Simulation summary

* CH₃CH(CH₃)NCCH₃* on Co/Si-terminated CoSi₂(110): rev-vdW-DF2 sum of net atomic Bader charges over the adsorbate -0.94 e, change in work function due to adsorption of one adsorbate per 1.21 nm² -1.05 eV, highest-frequency harmonic mode of the adsorbate 3022 1/cm